With r2SCAN meta-GGA, we obtain for tetragonal Sc2NiIr3Si4 (P-4m2, tetragonal) a volume of 15.3 Å³/atom.